DFT results

[ωB97X-D3(BJ)] gas-phase HfI4 + Al(CH3)3 ligand-exchange product complex before dissociation into Hf(CH3)I3 and Al(CH3)2I, singlet: S − ΣS(free reactants) at 298 K, 1 bar = -158.2 J/(mol K), I–Al distance for the extra bond between the two reactants = 2.64 angstrom, I–Al Mayer BO (additional inter-reactant bond) = 0.60, total Hirshfeld charge of the reactant 1 fragment = 0.11 e
[r²SCAN] indium solute at the Σ9 (221)[1-10] coincidence-site-lattice symmetric tilt boundary in bcc molybdenum, substituting for Mo 0.8 Å from the boundary plane, one solute atom per 0.89 nm² (remark: this method missed its lab check): energy change on moving the solute from a substitutional site in bulk Mo to the segregation site = -0.65 eV
[PBEsol on r2SCAN geometries] gallium interstitial in hydrogenated SiCN glass, 39 at.% hydrogen, charge +2, Fermi level at mid-gap, mean over cells' lowest sites (remark: not checked against measurements; the glass is a bond-switching model; charge or spin leaves the guest in some cells): solution energy with bulk gallium as the reference state = 3.73 eV, solution energy relative to a free gallium atom = 0.66 eV
[PBE0-D3(BJ)//ωB97X-D3(BJ)] gas-phase dissociative electron attachment e⁻ + MoCp(allyl)(CO)2 → MoCp(CO)2⁻ + allyl (remark: not checked against measurements): thermochemical reaction threshold ΔE(0 K) = 1.77 eV
[HISS] Al2O3/Ge(001) interface with a nearby oxygen vacancy, 1.4 Å into the amorphous Al2O3 from interface 1, the upper (001) face of Ge against Al2O3, at a site bonded to 1 Al + 1 Ge, Fermi level at the VBM of Ge, against O2 molecules (remark: one site in one model; includes a wider rearrangement of the stack; not checked against measurements): E_form(q = 0) = 2.47 eV
[r²SCAN] Sr-doped polar orthorhombic Hf0.5Zr0.5O2 (Pca2₁) with Sr on 3.12% of cation sites and charge-compensating vacancies on 1.56% of O sites, (111) film at 0% biaxial strain, one quasi-random Zr16Hf15SrO63 cell, single domain, axis 1 the long one and 3 along the polarization as counted from fluorite (remark: not checked against measurements): C44 = 87 GPa, C55 = 80 GPa, C66 = 115 GPa
[r2SCAN ΔSCF on r2SCAN+rVV10 geometries] hydroxylated monoclinic HfO2(-111) surface (2.3 terminal OH/nm², 2.3 bridging OH/nm²), O atom (in Br2HHfO; bonded to H and Hf) of the adsorbed product of the step O-HfBr3* + H2O → O-HfBr2(OH)* + HBr (earlier: HfBr4 binds at O-H and loses Br as HBr), coverage 0.76 per nm² (remark: not checked against measurements; the product may have lower forms): O 1s XPS peak shift in binding energy, referenced to O with 2 bonded H neighbours in H2O vapour = -3.27 eV, O 1s CLS in the initial-state approximation, relative to O bonded to 2 H in an isolated H2O molecule = -0.21 eV, final-state contribution to the O 1s core-level shift relative to O bonded to 2 H in gas-phase H2O = -3.06 eV
[r2SCAN on HSE06 geometries] monoclinic zirconia, Ge(Zr), charge +1, spin 1/2, about C1 symmetry, nucleus: Zr with 7 O at 2.02 to 2.29 Å, 2.14 Å from the atom with the most spin: ⁹¹Zr quadrupole coupling constant C_Q = -23.6 MHz, local spin population from Voronoi analysis = -0.014 electrons
[optB88-vdW//rev-vdW-DF2] CNH2 adsorbed on Si-terminated hexagonal MoSi2(10-11) (remark: the same calculation in rev-vdW-DF2 missed its lab check): ΔE_f (vs. CH4(g), NH3(g), H2(g)) = 1.32 eV
[transition-state theory on optB88-vdW//r2SCAN+rVV10] amorphous SiO2 with 4.1×10¹⁴ OH/cm², tetrakis(dimethylamido)hafnium adsorbed on a full inhibitor layer of pivalic acid (bound by tBuCOOH + OH* → C5H9O2* + H2O; 2.8 per nm²), 1.45 nm² cell, gas at 10 Pa (remark: not checked against measurements; one patch of a glass that a learned potential made; the slab has a lower form; with estimated vibrations): log10 of the equilibrium fractional coverage of the molecular (non-dissociated) precursor state at 250 °C, ignoring its reactions = -5.1
[HSE06 ΔSCF on r2SCAN geometries] hexagonal germanium dioxide, F(O), charge +1, atom: O with 2 Ge at 1.72 to 1.78 Å, 2.8 Å from the defect (remark: such values missed their lab check): O 1s core-electron binding energy shift (ΔCEBE) relative to the pristine lattice = 1.16 eV
[r²SCAN] low-density amorphous InGaZnO4 (5.24 g/cm³), In atom (neighbours O at 2.09, 2.11, 2.12, 2.17 and 2.22 Å; nearest metal In at 3.11 Å; 2.29 Å from the defect) at an O vacancy (charge +1; the missing O was bonded to 2 In and 1 Ga; nearest metals Ga at 1.8 Å, In at 2.3 Å, In at 2.4 Å, Ga at 3.2 Å and In at 3.4 Å) (remark: not checked against measurements; a learned potential made the glass; this method's Ga and In couplings were 30 to 70% too small in two measured radicals; the isotropic part lacks core polarization; this form is never the stable one in HSE06): ¹¹⁵In Fermi contact hyperfine coupling = 109 MHz, A_min(¹¹⁵In) (hyperfine principal value of smallest magnitude) = 102 MHz, ¹¹⁵In hyperfine coupling tensor principal component (intermediate in magnitude) = 103 MHz, principal hyperfine parameter A_ii of ¹¹⁵In (largest in magnitude) = 122 MHz
[rev-vdW-DF2 on r2SCAN+rVV10 geometries] C96H54 model of a-C:H at 36 at% H, one H2O molecule, at one cell's bottleneck, in a ring of 17 C atoms, centred 1.56 Å from the nearest atom of the undisturbed glass, closest contact O to H 1.92 Å (remark: not checked against measurements; the glass is a bond-switching model; for the intact gas, which may also react with the glass): gas permeation barrier, taken as the maximum insertion energy along the easiest path through the glass with respect to the free gas = 1.15 eV, E_a for diffusion (highest transition state on the easiest route through the glass vs. the most stable site) = 1.61 eV
[scalar-relativistic MP2] an isolated pair of neutral O and Sr atoms, lowest electronic state found, spin-unrestricted (remark: unlike r2SCAN's): excess of α over β electrons at an interatomic distance of 0.35 Å = 0.00, excess of α over β electrons at an interatomic distance of 0.5 Å = 0.00
[r2SCAN-D4//ωB97X-D3(BJ)] the gas-phase dissociative ionization e⁻ + IrH(PF3)2 → Ir(PF3)2⁺ + H + 2 e⁻ (remark: not checked against measurements): thermochemical reaction threshold ΔE(0 K) = 10.73 eV
[r²SCAN] tungsten in Im-3m, La replacing W at the peak of the γ-surface path for a 1/2[1-11] displacement on (110): lanthanum Bader net charge at the nearest site to the fault plane = 0.60 e, d_NN(La), site closest to fault plane = 2.791 angstrom, Q_Bader(La), far from the fault = 0.42 e, shortest bond length of La in the bulk-like region away from the fault = 2.788 angstrom, ΔV_rel at a site remote from the fault plane = 7.8 Å³
[HSE06] N_O defect in a-Ga-Zn-O (Ga/Zn = 2/1), at an O site originally bonded to Ga at 1.89 Å, Ga at 1.93 Å, Ga at 1.96 Å (remark: a learned potential made the glass; not checked against measurements, and a related check on crystals missed; a single hole may be bound too weakly; one site in one model; includes a lasting rearrangement of the glass): (+1/0) defect level below the bottom of the conduction band = 1.26 eV, (0/-1) defect level below the bottom of the conduction band = 1.70 eV, (+1/0) defect level above the top of the valence band = 1.48 eV, (0/-1) defect level above the top of the valence band = 1.04 eV
[r2SCAN-D4//ωB97X-D3(BJ)] ion-pair dissociation of gaseous CoBr into Co⁺ and Br⁻ by electron impact (remark: not checked against measurements; the double hybrid and the other functionals disagree): thermochemical reaction threshold ΔE(0 K) = 8.12 eV
[harmonic transition-state theory on r2SCAN+rVV10//rev-vdW-DF2] reaction SiH* → H* + Si* on Sc/Si-terminated ScSi(010) (axes c < a < b) (remark: the same calculation in rev-vdW-DF2 missed its lab check on barriers; the program warned about an electronic state): decadic logarithm of the forward rate coefficient in s⁻¹ at 200 °C = 8.8, decadic logarithm of the forward rate coefficient in s⁻¹ at 300 °C = 9.5, decadic logarithm of the forward rate coefficient in s⁻¹ at 400 °C = 10.1, log10 of the reverse rate constant in s⁻¹ at 300 °C, per site at unit coverages = 7.4
[rev-vdW-DF2] bare Cu2O(111), ordered monolayer of the thiol C11H25NS (R-SH → RS* + H*, R = 11-aminoundecyl, H* on a surface anion), 4.84 molecules per nm², 3 per cell (remark: this kind of calculation missed its lab check; a non-stoichiometric surface may be more stable; the molecules pull a cation off the surface, and may etch it): ML thickness (top atom of uncoated substrate to top atom of film, leaving out H) = 14.3 angstrom
[rev-vdW-DF2] C2H6* dissociation to C2H5* + H* on Si-terminated PtSi(011) (cell axes ordered b < a < c) (remark: not checked against measurements): reaction energy E_rxn, non-interacting separate adsorbates = -1.07 eV
[RPBE on rescaled rev-vdW-DF2 geometries] Ni/Si-terminated NiSi(111) with one Si atom 2.5 Å below the surface replaced by Br, axes b < a < c (remark: the same calculation in rev-vdW-DF2 missed its lab check on pure metals): Br_Si defect formation energy with chemical potentials fixed by gas-phase HBr minus ½ H2 for Br and the elemental solid for Si = 3.60 eV, segregation energy relative to the equivalent site 4.9 Å below the surface (negative if this site is favored) = -0.02 eV
[PBEsol] 4-atom In cluster on TiN(111) capped by 1 ML O occupying the N sites of the following layer, lowest form found, unreacted with the surface (remark: the same calculation in r2SCAN+rVV10 missed its lab check; an idealized termination): binding energy per atom relative to isolated adatoms (positive = bound) = -0.26 eV, adatom detachment energy (one atom, final state an isolated adatom) = -0.47 eV, E_bind per atom, free-atom reference (positive = stable) = 2.48 eV, fragmentation energy into adsorbed clusters of 2 and 2 atoms = -0.52 eV
[r2SCAN on r2SCAN+rVV10 geometries] 2H-WS2 (P63/mmc) with Cl on 2.08% of the S sites (7.7×10²⁰ cm⁻³), bulk layered crystal, periodic array of neutral dopants, at the undoped r2SCAN+rVV10 lattice (remark: the same calculation in HSE06 missed its lab check): spin-orbit-induced relative change in m*_opt of the undoped host at equivalent rigid-band electron doping = 5 %
[r2SCAN on r2SCAN+rVV10 geometries] gaseous trimethyl(trimethylphosphine)gold (AuMe3(PMe3)), C atom (bonded to 3 H and Au; one of 3 alike), isolated molecule: atoms-in-molecules (AIM) charge on C in the ground state = -0.12 e, Bader atomic charge q(C) in the core-hole final state, hole charge counted = -1.08 e, highest minus lowest initial-state C 1s core-level shift (CLS) among like atoms = 0.13 eV
[RPBE on r2SCAN geometries] titanium disilicide in Fddd, Sn(Si) (remark: not checked against measurements): solution energy of Sn relative to bulk Sn and bulk Si = 1.35 eV
[transition-state theory on rev-vdW-DF2//r2SCAN+rVV10] amorphous WO3 surface bearing 4.1 OH groups per square nanometer, a model of the native oxide on W metal, reaction MoO2(acac)2 → MoO2(acac)* + acac* (MoO2(acac)2 = bis(acetylacetonato)dioxomolybdenum), 1.46 nm² cell, gas at 10 Pa (remark: this method missed its lab check on sticking probabilities; from a constrained structure, not a true saddle; one patch of a glass that a learned potential made; with estimated vibrations): log10 of the net turnover frequency in s⁻¹ at 150 °C, neglecting competing reactions = -10.5, log10 of the net turnover frequency in s⁻¹ at 250 °C, neglecting competing reactions = -9.4, log10 of the net turnover frequency in s⁻¹ at 350 °C, neglecting competing reactions = -8.6, log10 of the net turnover frequency in s⁻¹ at 450 °C, neglecting competing reactions = -8.0
[r2SCAN+rVV10] amorphous SiO_x (x = 1.75) in a supercell of composition Si40O70, reaction Si-Si + H2O → Si-OH + H-Si of one molecule with one Si-Si bond, at one 2.29 Å bond picked for a low transition state and as typical, with the attacked Si bonded to 3 O and 1 Si, and the leaving Si to 3 O and 1 Si at angles of 100°, 109° and 120° to the bond, in the product (remark: the glass is a bond-switching model): Bader charge on the attacked Si atom = 3.25 e, net atomic charge of the leaving Si from Bader analysis = 3.14 e, Bader charge of the oxygen from the molecule = -1.46 e, net Bader charge on the transferring H = -0.69 e
[r2SCAN+rVV10] Rh(111) with 1.0 Cl/nm² on the terrace, etch step *RhCl + *Cl → RhCl2(g) (the Rh is an adatom, and takes Cl from the terrace), 0.99 nm² cell (remark: r2SCAN+rVV10's magnetism here may be an artefact): rhodium-chlorine distance in the transition-state geometry, for the bond that forms = 2.99 angstrom, r‡(Rh-Cl), shorter of two cleaved bonds = 2.57 angstrom, Rh-Cl interatomic distance at the saddle point, longer of two bonds the reaction breaks = 4.42 angstrom, lower bound on the imaginary frequency of the transition state = 90 cm^-1
[CCSD(T)//PBE0-D3(BJ)] the gas-phase reaction InMe2(NMe2) → InHMe2 + MeN=CH2 (remark: not checked against measurements): ΔH‡_298K for a single step = 142.8 kJ mol⁻¹
[ωB97M-V//ωB97X-D3(BJ)] fragmentation of gaseous TiCl(NH2)3 into TiCl(NH2)2 and NH2⁻ upon electron capture (remark: not checked against measurements): thermochemical reaction threshold ΔE(0 K) = 2.75 eV
[r2SCAN+rVV10] AbA BcB-stacked Janus bilayer WSSe (S-W-Se/Se-W-S), sites lettered from the bottom, anions in capitals, doped by two symmetric gates, carriers at 300 K, atoms held fixed (remark: not checked against measurements): fractional carrier population of layer 1 from the bottom at an n-type doping of 0.3×10¹³ cm⁻² = 0.57, fractional carrier population of layer 2 from the bottom at an n-type doping of 0.3×10¹³ cm⁻² = 0.43, fractional carrier population of layer 1 from the bottom at an n-type doping of 1×10¹³ cm⁻² = 0.56, fractional carrier population of layer 2 from the bottom at an n-type doping of 1×10¹³ cm⁻² = 0.44, fractional carrier population of layer 1 from the bottom at an n-type doping of 3×10¹³ cm⁻² = 0.54, fractional carrier population of layer 2 from the bottom at an n-type doping of 3×10¹³ cm⁻² = 0.46